| formula | symmetry | method | result |
|---|---|---|---|
| NaBC | P-6m2, hexagonal | r²SCAN | density 2.69 g/cm³; energy above competing phases 22 meV/atom; cohesive energy 5.07 eV/atom |
| Hf₂Zr₆C₅O₄ | C2/m, monoclinic | r²SCAN | density 7.73 g/cm³; energy above competing phases 59 meV/atom; cohesive energy 7.60 eV/atom; states at Fermi level 0.20 per eV per atom |
| Mg₇FeO₈ | Fm-3m, cubic | r2SCAN+U | density 3.90 g/cm³; energy above competing phases 9 meV/atom |
| NaTaN₂ | Pna2₁, orthorhombic | r²SCAN | density 6.20 g/cm³; energy above competing phases 7 meV/atom; cohesive energy 5.76 eV/atom |
| TiVMnFe | F-43m, cubic | r²SCAN | density 6.53 g/cm³; energy above competing phases 76 meV/atom; cohesive energy 4.46 eV/atom; states at Fermi level 0.59 per eV per atom |
| BaMgTe₂ | R-3m, rhombohedral | r2SCAN+rVV10 | density 5.11 g/cm³; energy above competing phases 97 meV/atom; cohesive energy 3.74 eV/atom |
| MoGaGe | P3212 | r²SCAN | density 8.78 g/cm³; energy above competing phases 20 meV/atom; cohesive energy 4.26 eV/atom; states at Fermi level 0.62 per eV per atom |
| Hf₂O₂N | Immm, orthorhombic | r2SCAN+D4 | density 10.30 g/cm³; states at Fermi level 0.163 per eV per atom |
| SrIr₂BeB | P4/mmm, tetragonal | GGA-PBEsol | density 9.78 g/cm³; energy above competing phases 46 meV/atom; states at Fermi level 0.34 per eV per atom |
| CaAu₃Si | P4/nmm, tetragonal | r²SCAN | density 10.74 g/cm³; energy above competing phases 5 meV/atom; cohesive energy 3.96 eV/atom; states at Fermi level 0.41 per eV per atom |
| Hf₂Zr₄Ru₅Pt₂ | I4/mmm, tetragonal | r²SCAN | density 11.95 g/cm³; energy above competing phases 36 meV/atom; cohesive energy 6.85 eV/atom; states at Fermi level 0.26 per eV per atom |
| Ac₃Au₃Sb₄ | I-43d, cubic | r²SCAN | density 10.23 g/cm³; energy above competing phases -90 meV/atom; cohesive energy 4.18 eV/atom |
| Cs5Ge3 | C2 | r²SCAN | density 3.05 g/cm³; energy above competing phases 29 meV/atom; cohesive energy 2.09 eV/atom; states at Fermi level 0.31 per eV per atom |
| Pt₄Zn₁₁Al | C2/m, monoclinic | r²SCAN | density 11.35 g/cm³; energy above competing phases 12 meV/atom; cohesive energy 3.13 eV/atom; states at Fermi level 0.19 per eV per atom |
| SrCa₂Ni₃Ir₃ | P2, monoclinic | r²SCAN | density 10.09 g/cm³; energy above competing phases 19 meV/atom; cohesive energy 4.93 eV/atom; states at Fermi level 0.48 per eV per atom |
| β-CsBiS₂ | P2₁/c, monoclinic | r²SCAN | density 4.86 g/cm³; energy above competing phases 10 meV/atom; cohesive energy 3.11 eV/atom |
| GdCd₇Zn₈AsTe₇Se₈ | R3m, rhombohedral | r2SCAN+rVV10 | density 5.64 g/cm³; energy above competing phases 69 meV/atom; cohesive energy 2.85 eV/atom |
| NiTe₃ | Pnnm, orthorhombic | r2SCAN+rVV10 | density 7.33 g/cm³; energy above competing phases 58 meV/atom; cohesive energy 3.23 eV/atom; states at Fermi level 0.46 per eV per atom |
| Ga₃CrO₆ | I-4m2, tetragonal | r2SCAN+U | density 5.64 g/cm³; energy above competing phases 13 meV/atom |
| CsAgI2 | Cmcm | r2SCAN+rVV10 | density 5.16 g/cm³; energy above competing phases 9 meV/atom; cohesive energy 2.75 eV/atom |
| CsC₆ | R-3m, rhombohedral | r2SCAN+rVV10 | density 3.62 g/cm³; energy above competing phases -7 meV/atom; cohesive energy 6.81 eV/atom; states at Fermi level 0.22 per eV per atom |
| HgCd3S4 | P-43m | r2SCAN+rVV10 | density 5.50 g/cm³; energy above competing phases 15 meV/atom; cohesive energy 2.75 eV/atom |
| Hg2Nb2O7 | Fd-3m | r²SCAN | density 8.06 g/cm³; energy above competing phases -11 meV/atom; cohesive energy 5.04 eV/atom |
| Ti₃Te₂O₁₂ | P312, trigonal | r²SCAN | density 5.04 g/cm³; energy above competing phases 69 meV/atom; cohesive energy 5.23 eV/atom |
| LiCrSiO4 | Imma | r2SCAN+U | density 4.04 g/cm³; energy above competing phases 43 meV/atom |
| RaBaCuScO₃Te | P4mm, tetragonal | r2SCAN+rVV10 | density 5.96 g/cm³; energy above competing phases 191 meV/atom; cohesive energy 5.35 eV/atom |
| WRu3 | P63/mmc | r²SCAN | density 14.40 g/cm³; energy above competing phases -3 meV/atom; cohesive energy 6.77 eV/atom; states at Fermi level 1.00 per eV per atom |
| K₄Ti₃S₁₄ | C2/c, monoclinic | r2SCAN+rVV10 | density 2.38 g/cm³; energy above competing phases 97 meV/atom; cohesive energy 4.01 eV/atom |
| Cd4Ta3SbO14 | R-3m | r²SCAN | density 7.97 g/cm³; energy above competing phases -4 meV/atom; cohesive energy 5.47 eV/atom |
| ErV₁₇B₃₆ | P6/mmm, hexagonal | r²SCAN | density 5.50 g/cm³; energy above competing phases 28 meV/atom; states at Fermi level 0.38 per eV per atom |
| ordered Ti₂OsIr₂Ge₀.₇₅Si₁.₂₅ | R3m, rhombohedral | r²SCAN | density 11.95 g/cm³; energy above competing phases 15 meV/atom; cohesive energy 6.62 eV/atom |
| Cs₂Ir₉Al₇Sb₂ | P4/nmm, tetragonal | r2SCAN+rVV10 | density 9.88 g/cm³; cohesive energy 5.89 eV/atom; states at Fermi level 0.24 per eV per atom |